[r2SCAN] Ti3SnO (Pm-3m): heat of formation = -1.27 eV/atom
[r2SCAN] Sc₄SiS₂ (Cmmm, no. 65): compression modulus = 77 GPa
[r2SCAN] GdCoC (P4₂/mmc, no. 131): cell volume per atom = 15.7 Å³ per atom
[HSE06] disodium trititanate (Na₂Ti₃O₇) (P2₁/m, no. 11): calculated band gap = 4.81 eV [experiment: optical gap 3.7 eV (pristine, undoped, UV-vis diffuse reflectance)]
[diffusion Monte Carlo on cohesion (with LDA's fixed nodes)] Li₂CaI₄ (P4₁22, no. 91): atomisation energy per atom calculated with diffusion QMC = 3.115 eV/atom
[r2SCAN] Fe₂Co(101) slab (I4/mmm, no. 139): surface formation energy = 2.87 J/m2
[r2SCAN+DMFT at 600 K with a fixed double counting, paramagnetic] TaMoCo₆ (P-6m2, no. 187), double counting: fixed, kelvin: 600: charge gap of the paramagnetic DMFT solution = 0.0 eV, correlation-induced mass enhancement calculated with DMFT = 1.49
[r2SCAN+rVV10] Te17Se12 (P1), (100) surface (remark: perhaps lowered by a distortion): surface formation energy = 0.21 J/m2